DFT results

Calculations on a pair made of a substitutional N impurity at the O site and H at an interstitial site in ZnO (spin magnetic moments of 1 and 0 μB in charge states +1 and 0, respectively, metastable in charge state 0) with HISS (remark: the carrier changes its orbital on the way; one vibration describes it poorly; from an extrapolated curve; such barriers missed their lab check, and real ones can be far lower) yield a classical hole-capture energy barrier from the crossing of the configuration-coordinate curves, initial charge 0 of 0.00 eV.